tetragonal CuGaBS4 in #82 | PBEsol+D3 (remark: doubtful: it includes the strain energy of another functional's geometry) | ΔE_f -0.52 eV atom⁻¹
trigonal Mo7CrN8 in #156 | WC (remark: doubtful: it includes the strain energy of another functional's geometry) | ΔE_f -0.61 eV atom⁻¹
W4S3Te5 in Pm | DFT-r2SCAN (remark: doubtful: it includes the strain energy of another functional's geometry) | ΔE_f -0.32 eV atom⁻¹
rhombohedral HfWCSi in #160 | WC (remark: doubtful: it includes the strain energy of another functional's geometry) | ΔE_f -0.38 eV atom⁻¹
monoclinic ScInTe2Se in #10 | MACE-MPA-0 (machine-learned potential) | ΔE_f -0.75 eV atom⁻¹
trigonal Ga6PAs5 in #156 | DFT-PBEsol | ΔE_f -0.31 eV atom⁻¹
HfTi4S5Se5 in P3m1 | DFT-r2SCAN (remark: doubtful: it includes the strain energy of another functional's geometry) | ΔE_f -1.40 eV atom⁻¹
rhombohedral Y3AlN4 in #166 | SevenNet-l3i5+D3(BJ) (machine-learned potential) | ΔE_f -1.59 eV atom⁻¹
rhombohedral NaBa3VO6 in #167 | PBE+U | ΔE_f -2.77 eV atom⁻¹
orthorhombic K2Zn3P2Cl2 in #46 | DFT-PBE | ΔE_f -0.80 eV atom⁻¹
tetragonal Mg2ScPO2 in #139 | DFT-PBEsol | ΔE_f -2.22 eV atom⁻¹
Mg2CrAg5C2 in P4/mbm | DFT-PBE | ΔE_f 0.77 eV atom⁻¹
tetragonal Li5MoNAs2 in #123 | DFT-PBEsol | ΔE_f -0.50 eV atom⁻¹
orthorhombic TaW4Ti3 in #65 | DFT-PBEsol | ΔE_f -0.01 eV atom⁻¹
tetragonal NaLaHfZrO6 in #82 | MACE-MPA-0 (machine-learned potential) | ΔE_f -3.35 eV atom⁻¹
tetragonal Ba2ZrSnO6 in #123 | DFT-PBE (remark: doubtful: it includes the strain energy of another functional's geometry) | ΔE_f -2.78 eV atom⁻¹
monoclinic InScAl2O6 in #14 | DFT-PBEsol | ΔE_f -2.66 eV atom⁻¹
monoclinic IrPdGe2 in #4 | DFT (LDA) | ΔE_f -0.26 eV atom⁻¹
LaMnCuGe2 in I-4m2 | PET-OMat-S (machine-learned potential) | ΔE_f -0.51 eV atom⁻¹
trigonal TiSnSe4 in #164 | PBE+D3(BJ) | ΔE_f -0.71 eV atom⁻¹
Y2Re2AlSb in Amm2 | RPBE (remark: doubtful: it includes the strain energy of another functional's geometry) | ΔE_f -0.21 eV atom⁻¹
hexagonal AgSi3 in #187 | DFT-PBE | ΔE_f 0.47 eV atom⁻¹
tetragonal LaYNi2Se6 in #123 | DFT-PBEsol (remark: doubtful: it includes the strain energy of another functional's geometry) | ΔE_f -0.83 eV atom⁻¹
hexagonal Al4AsPS3 in #187 | MACE-MPA-0 (machine-learned potential) | ΔE_f -0.40 eV atom⁻¹